formula	case	functional	remark	atoms-in-molecules (AIM) charge on Hf in the ground state [e]	Bader charge on Hf in the core-hole state, including the charge of the hole [e]	CLS_max − CLS_min for Hf 4f7/2 over like atoms (initial state) [eV]
pristine (-111) facet of m-HfO2	surface Hf atom (bonded to 6 O, and to Cl of the adsorbate; 1.4 Å below the adsorbate-free surface's top heavy atom; one of 3 alike) beside the adsorbed product of the step HfCl4 → HfCl3* + Cl*, adsorbate coverage of 0.76 per nm²	r2SCAN on r2SCAN+rVV10 geometries	the product may have lower forms	2.62	2.75	0.26